Calculated properties

We ran r²SCAN on Mg at the Σ5 (001) twist grain boundary in fcc Ir (substituting for Ir, 2.71 solute atoms per nm²) and found that its shortest Mg-Ir distance is 2.78 Å, its Bader charge of the Mg solute is 1.65 e and its expansion normal to the boundary, relative to the clean one is 0.02 Å.